First-principles data

a-InGaZnO₄ cooled at a rate of 270 × 10¹² K/s, Ga atom (bonded to 4 O; 3.24 Å from the defect) at interstitial H (charge -1; as H on metal; nearest metals Ga at 1.6 Å, Ga at 2.3 Å, In at 2.5 Å, Ga at 3.0 Å and Ga at 3.2 Å) by DFT-r2SCAN (remark: not checked against measurements; a learned potential made the glass; usually not the lowest form at this charge; without the cell's charged background, about 0.2 eV higher per unit of positive charge; with the core hole its sign may differ) => initial-state Ga 1s binding-energy shift (relative to its element's mean in the defect-free film) -0.01 eV, initial-state Ga 1s binding-energy shift (relative to the same atom without the defect) -0.28 eV